Calculated properties

| compound | space group | system | theory | remark | result |
|---|---|---|---|---|---|
| SiS₂ | - | 2D sheet, two layers, parallel, S over S | r²SCAN+D4 | - | bilayer binding energy 0.155 J/m² |
| CuAuPtFe | I-4m2, no. 119 | - | LDA | - | formation energy from the elements 0.00 eV per atom |
| Cd₂K₂TlRbO₄ | P4mm, no. 99 | 2 + 2 superlattice | GGA-PBEsol | - | formation energy from the elements -0.97 eV per atom |
| TaNbAu8Ag2 | P4/mmm | 2 + 2 superlattice | r²SCAN | doubtful: differences from other cells or methods may come from unequal k-meshes, smearings or other settings | mean distance to the closest neighbouring atom 2.878 angstrom; unit-cell parameter a 2.933 angstrom; c 48.72 angstrom; mean nearest-neighbour (NN) distance of niobium for a coordination number of 12 2.892 angstrom; mean nearest-neighbour (NN) distance of tantalum for a coordination number of 12 2.883 angstrom |
| Sc₆AsPS₄ | Pmmn, no. 59 | 2 + 2 superlattice | PET-OMat-S (machine-learned potential) | - | bulk modulus 94 GPa |
| cubic Laves phase Cr₂Ta | - | - | MS-PBEl | - | theoretical band gap E_g 0.00 eV |
| HfFeAg4 | F-43m | - | GGA-PBEsol | - | D_calc 10.63 g/cm3; mean distance to the closest neighbouring atom 2.787 angstrom; unit-cell parameter a 7.465 angstrom; mean nearest-neighbour (NN) distance of silver for a coordination number of 6 2.639 angstrom |
| chalcopyrite MgGeSb₂ | - | - | HSE | - | theoretical band gap E_g 0.94 eV |
| Zr₂SiGe | Pmc2₁, no. 26 | 1 + 1 superlattice | LDA | - | density of states within about 0.4 eV of the Fermi energy 0.317 states/eV per atom |
| SnZrSe₄ | I-4, no. 82 | - | GLLB-SC | doubtful | direction-averaged hole mass m_h (harmonic mean) 0.756 m_0 |
| MnNiSe2 | P-4m2 | - | r²SCAN+rVV10 | - | volume 18.3 Å^3/atom |
| MoPdNi2Ge2 | P4mm | - | optB88-vdW | doubtful: the average over energy may be far from the value at the Fermi level itself, and can even change the other way | density of states within about 0.4 eV of the Fermi energy 0.789 states/eV per atom |